Simulation summary

- HfTe (space group P-6m2): TM theoretical electronic band gap 0.0 eV
- CaMgCu (space group P21/c), Sn substituting for Mg, 1 in 8: optB88-vdW electronic DOS in a window of about ±0.4 eV centered on the Fermi energy 0.543 states/eV per atom
- ordered Cd0.6Zn0.4Se0.2Te0.5S0.3 (space group Pm): PBEsol calculated density 5.519 g cm⁻³, mean nearest-neighbour (NN) spacing 2.531 Å, a-axis length 7.361 Å, b-axis length 4.269 Å, c 17.66 Å, angle between the a and c axes of the conventional cell 97.71 degrees
- LaY3Ga4 (space group P4/mmm), Al_Ga, sublattice concentration 1/16: r2SCAN+rVV10+SOC ΔE_sub 0.5 eV